Simulation summary

With r2SCAN+rVV10, we obtain for the short-circuited Ru(0001)/Pca2_1-ZrO2(111)/Ru(0001) heterostructure (6 cation planes thick, hcp Ru strained to fit the film, abrupt single-domain model, polarization counted from cubic fluorite, with 1/2 O removed and 1/2 N added for each outermost cation at its top interface, polarized away from the top interface, at the interface that the polarization points away from) (remark: not checked against measurements) an areal density of contacts from the film's N to the electrode's Ru of 13.1 per nm², a shortest length of contacts from the film's N to the electrode's Ru of 2.02 Å, a mean length of contacts from the film's N to the electrode's Ru of 2.07 Å, an areal density of contacts from the film's O to the electrode's Ru of 4.4 per nm², a shortest length of contacts from the film's O to the electrode's Ru of 2.16 Å and a mean length of contacts from the film's O to the electrode's Ru of 2.22 Å.